Task: estimate the PBEsol ΔSCF on r2SCAN+rVV10 geometries result for a surface Ga atom (bonded to 3 As, and to O of the adsorbate; 0.6 Å below the adsorbate-free surface's top heavy atom) beside intact adsorbed RuO4 on bare, unpassivated (110) In0.5Ga0.5As (coverage 0.69 per nm²) (remark: its lab check passed, but had no case like this; the alloy is an ordered stand-in; a bond of the surface opens).
Answer: Ga 2p3/2 core-level shift with respect to the substrate line -0.12 eV